Simulation summary

Calculations on Sn_Al in AlInP₂ (P-4m2) (Δμ_i = 0 for all elements, relative to the elemental phases) with HSE (remark: a lower state may be missing; not checked against measurements) yield a formation energy ΔE_f with the Fermi level at the center of the bandgap of 1.55 eV, a favoured charge state with the Fermi energy at the middle of the band gap of 1 e, a formation energy at the VBM for charge state +1 of 0.41 eV, a formation energy at the VBM for charge state 0 of 2.49 eV and a formation energy at the VBM for charge state -1 of 4.70 eV. With r2SCAN with HSE06 band edges, we obtain for Be on Mg's site in MgZn3Se4 (P-43m) (an ordered alloy, with the pure elements as reservoirs) (remark: not checked against measurements) a formation energy ΔE_f with the Fermi level at the center of the bandgap of 1.16 eV and a favoured charge state with the Fermi energy at the middle of the band gap of 0.00 e.